Simulation summary

α-cristobalite SiO2(101) with 4.9 single silanols per nm², band of the torsion of OH bonded to Si (one mode per cell) at the reacting site after the step Hf-O-H* + TiCl4 → Hf-O-TiCl3* + HCl (earlier: HfCl4 binds at O-H and loses Cl as HCl, then H2O replaces the grafted group's Cl with OH, releasing HCl (three times)), 1.6 nm² cell / r2SCAN+rVV10 (remark: not checked against measurements; the product may have lower forms; less sure, as it couples to atoms that were held) / IR intensity per cell from the dynamic dipole normal to the surface: 2.6 km/mol